| crystal | system | functional | remark | result |
|---|---|---|---|---|
| InGaZnO4 (amorphous) | Ga atom (neighbours O at 1.79, 1.85 and 1.86 Å; H at 1.61 Å; nearest metal Zn at 2.97 Å; 1.61 Å from the defect) at an O vacancy holding one H (charge +1; as H on metal; the missing O was bonded to 2 Ga and 1 Zn; nearest metals Ga at 1.8 Å, Zn at 2.0 Å, Ga at 2.8 Å, In at 2.9 Å and In at 3.4 Å) | r2SCAN meta-GGA | such values missed their lab check; a learned potential made the glass; includes a lasting rearrangement of the glass | quadrupole coupling C_Q of ⁷¹Ga -13.2 MHz; field-gradient asymmetry η 0.07 |
| the gas-phase reaction CoCl2(SMe2) → CoCl2 + Me2S | - | a collision-limit estimate on CCSD(T)//PBE0-D3(BJ) | not checked against measurements | log10 of an upper bound on the high-pressure rate constant in s⁻¹ (200 °C) 6.3; log10 of an upper bound on the high-pressure rate constant in s⁻¹ (300 °C) 8.1; log10 of an upper bound on the high-pressure rate constant in s⁻¹ (400 °C) 9.4 |
| beta-Ga2O3 | substitutional As on the O site (As_O), at the 4i position with 3 Ga nearest neighbours at 1.87 Å on average | r2SCAN meta-GGA | - | unpaired electrons (charge +5) 0.0; unpaired electrons (charge +1) 0.0; unpaired electrons (charge 0) 1; unpaired electrons (charge -1) 0.0 |
| clean (010) face of orthorhombic NiSi (Pnma, shortest axis b) | C atom (in C2H6Al; bonded to 2 H and Al, and to Si of the surface) of reacted AlMe3 (split into C2H6Al (on Ni and Si) and CH3 (on Si)), surface coverage 0.89 nm⁻² | PBEsol ΔSCF on r²SCAN+rVV10 geometries | its lab check passed, but had no case like this; the thin slab distorts; the surface is metastable, as it has a lower form; other products may be lower | core-level C 1s binding energy (from the Fermi level, calibrated to one measured line) 282.58 eV |
| gas-phase reaction GaCl → Ga + Cl | - | PBE0-D3(BJ) | not checked against measurements | bond dissociation enthalpy at 298 K 458.6 kJ/mol; reaction entropy at 298 K and 1 bar 93 J/(mol K) |
| aqueous-phase reaction of HF and H3O⁺ with the Si cluster model Si(SiH3)F2-SiH3 that breaks the Si–Si bond | 1 mol dm⁻³ preassociated etchant, 3 further water molecules treated explicitly, direct adduct-free route, not the lowest-lying one located | LC-ωPBE-D3(BJ)/SMD//B3LYP-D4 | this method missed its lab check | Gibbs energy barrier at 25 °C (largest rise from the reactants or any minimum reached first) 136.9 kJ/mol |
| surface decomposition of SiF3I* to SiF3* + I* on the Si termination of tetragonal-phase WSi2(112) | - | rev-vdW-DF2 | this method missed its lab check | activation barrier from the adsorbed reactant 0.28 eV; energy of the transition state relative to the gas-phase reactant -0.10 eV |
| the aqueous cleavage of the Si-N bond of Si(NHSiH3)3-NH2 (a cluster model of silicon nitride) by NH2OH (by its O) | 3 further explicit waters, etchant at 1 mol/L, associative path | PBE0-D3(BJ)/SMD//B3LYP-D4 | this method missed its lab check | Gibbs energy of the reactant complex relative to the separated reactants (25 °C) 14.0 kJ/mol; Gibbs energy of the first transition state relative to the separated reactants (Si-O forms, 25 °C) 67.4 kJ/mol; Gibbs energy of the intermediate relative to the separated reactants (adduct, 25 °C) 15.0 kJ/mol; Gibbs energy of the second transition state relative to the separated reactants (Si-N breaks, 25 °C) 22.1 kJ/mol; Gibbs energy of the product complex relative to the separated reactants (25 °C) -16.9 kJ/mol |